Simulation summary

* ordered Hg0.5Zn0.5Se [Cm, monoclinic], (010) surface plane, d_slab = 8.3 Å: r2SCAN+rVV10 (remark: doubtful: it includes the strain energy of another functional's geometry) surface energy 0.4 J/m2
* Ba2GeO2S2 [P2_1/m, monoclinic]: DFT (PBEsol) volume 22 Å³/atom
* La3FeAu [C2/m, monoclinic]: HSE06 hybrid DFT (remark: doubtful: it includes the strain energy of another functional's geometry) formation energy -0.2 eV/atom
* HfRuGa [P-62m, hexagonal], (10-10) surface plane, d_slab = 18.2 Å: DFT (PBEsol) density of states within about 0.2 eV of the Fermi level 0.517 states/eV per atom
* calcium nitride [C2/m, monoclinic], (100) surface plane, d_slab = 4.9 Å: r2SCAN+rVV10 surface energy 1.1 J/m2
* Ag5Cu2 [C2/m, monoclinic], (100) surface plane, d_slab = 9.5 Å: r2SCAN meta-GGA surface energy 1.2 J/m2
* SrTe3 [P-421m], (100) surface, 15.5 Å film: DFT-LDA (remark: doubtful: it includes the strain energy of another functional's geometry) surface energy 0.3 J/m2
* Zr3VS8 [R-3m, rhombohedral], sheet, thickness 1 layer: r2SCAN+D3(BJ) density of states within about 0.2 eV of the Fermi level 0.280 states/eV per atom, spin polarisation near the Fermi level 99.23 %, largest spin moment on one atom 1.157 μB